formula, space group, theory, remark, enthalpy of mixing ΔH_mix from the Cmmm end members Mn₂AlB₂ and V₂AlB₂ [meV per atom]
monoclinic MnVAlB₂, No. 12, DFT-LDA, doubtful: it includes the strain energy of another functional's geometry, -30.02